Simulation summary

crystal & space group & case & theory & remark & result \\
\hline
In2BPSb2 & P3m1 & - & PBEsol+D3(BJ) & - & calculated electronic band gap 0.00 eV \\
Pt4GeSi3 & Pmc21 & -2% uniaxial strain along [010] & GGA-PBE & - & cell volume per atom 15.7 Å³ per atom \\
CSi2O6 & C2 & - & r²SCAN & - & cell volume per atom 10.3 Å³ per atom \\
MgSnO2 & P21/m & -0.5% biaxial strain in the (001) plane & PBE0@PBE & - & calculated minimum vertical band gap 3.846 eV \\
WMo3S8 & Pmm2 & - & rev-vdW-DF2 & doubtful & electron effective mass m* 0.70 mₑ \\
Ti2AgNaRb2O6 & C2 & +2.25% shear strain between [001] and [010] & GGA-PBEsol & doubtful & hole conductivity effective mass (directional harmonic mean) 3.900 mₑ \\
Ca2TiNbO6 & P4/mmm & - & GGA-PBE & doubtful: it includes the strain energy of another functional's geometry & formation energy -3.04 eV/atom \\
RuBiO3 & R3c & at 5 GPa & AM05 & - & DOS within ~0.2 eV of EF 0.578 states/eV per atom \\
Ta2ZrN3 & P-3m1 & - & PET-OMAD-S (machine-learned potential) & without LO-TO splitting & highest Γ-point phonon frequency 593 cm-1 \\
TiSiC2 & R3m & - & PET-OMAD-S (machine-learned potential) & - & bulk modulus 180 GPa \\
KBiZr2O6 & P4/mmm & - & CHGNet 0.3.0 (machine-learned potential) & - & isotropic shear modulus μ (Hill approximation) 55.34 GPa; aggregate Young's modulus Y (VRH) 148.1 GPa; single-crystal elastic constant C11 262.0 GPa; single-crystal elastic constant C12 74.18 GPa; single-crystal elastic constant C13 101.7 GPa; single-crystal elastic constant C33 304.8 GPa \\
MoNb4N5 & R-3m & at 20 GPa & GGA-PBEsol & - & a-axis length 3.043 angstrom; c 36.81 angstrom; theoretical density 9.069 g/cc; mean nearest-neighbor separation 2.138 angstrom; min. N–1NN distance 2.124 angstrom; maximum first-shell bond length around nitrogen 2.160 angstrom \\